Calculated properties

Within r2SCAN+rVV10, C7H8O3 (P-1) is found to have an energy spacing of the two uppermost valence bands of 0.20 eV.